GFN1-xTB (tight binding) predicts that Ge1 Si3 Sn2 (space group Imm2, no. 44) (uniaxially strained by +1.5% along [010]) has an atomic volume of 25.7 A^3/atom.